Simulation summary

| Formula | Symmetry | Case | Theory | Remark | Computed band gap E_g [eV] | experimental value |
|---|---|---|---|---|---|---|
| ordered Sn₀.₁₂₅Si₀.₈₇₅ | No. 156 | under uniaxial strain of -2.4% in the [11̄00] direction, other dimensions fixed | vdW-DF3-opt1 | - | 0.00 | - |
| CuGaO₂ | No. 12 | - | HSE06 | - | 2.42 | CuGaO2 (phase not stated): optical gap 3.6 eV (direct absorption edge, at F and L points) |
| ZnN6 | P21/c | +1% biaxial strain in the (100) plane | LDA | - | 3.43 | - |
| Mg₂CaSb₂ | No. 164 | +0.5% uniaxial strain parallel to [112̄0] | revPBE0 | - | 1.96 | - |
| LaCuMg | No. 189 | - | r2SCAN | - | 0.00 | - |
| Na2O | P42/mnm | - | HSE06 | - | 2.33 | - |
| AgLuSSe | No. 166 | biaxially strained by +1.5% in the (112̄0) plane | HSE06 | - | 2.22 | - |
| Co2SbAsS2 | P21 | - | PBEsol | - | 0.44 | - |
| Hf₃GeSn₂ | No. 156 | - | r2SCAN | - | 0.00 | - |
| SnGeS4 | I-4 | +4.5% biaxial strain in the (100) plane, other dimensions held | sX-LDA | - | 2.75 | - |
| HgCs₂GeSe₄ | No. 82 | - | HSE06 | - | 1.88 | - |
| WMnFeAl | F-43m | -1% biaxial strain in the (001) plane | optB88-vdW | - | 0.00 | - |
| Hf2TaWC4 | Cmmm | - | r2SCAN | - | 0.00 | - |
| Mg₅HgS₄Te₂ | No. 146 | - | TASK | - | 2.52 | - |
| Sn2MnTe4 | C2/m | - | PBEsol+DMFT | - | 0.00 | - |
| Al₃RhRu₃Ta | No. 38 | - | r2SCAN | - | 0.00 | - |
| TeAsBr | No. 156 | - | HSE06+D3 | - | 1.51 | - |
| rhombohedral TiBaO₃ | - | under uniaxial strain of +1.5% in the [112̄0] direction, other dimensions fixed | GW (G0W0 from HSE06) | - | 4.33 | TiBaO3 (P4mm): band gap 3.1 eV (undoped, approximate) |
| La₂BaO₂ | No. 139 | - | r²SCAN-L | doubtful: the cell isn't fully relaxed | 0.00 | - |
| Mg₃Rb₂GeP₄ | No. 21 | - | GW (G0W0 from HSE06) | - | 2.24 | - |
| In₃CuLa₄ | No. 25 | - | HSE12s | - | 0.00 | - |
| SnV2O6 | C2/c | on the lattice of SnNb2O6 | HSE06 | - | 1.76 | - |
| SiSn | P-6m2 | at 0.5 GPa | SCAN0 | - | 1.44 | - |
| GaSb | Fm-3m | - | mTASK | - | 0.00 | GaSb (F-43m): band gap 0.68 eV (300 K) |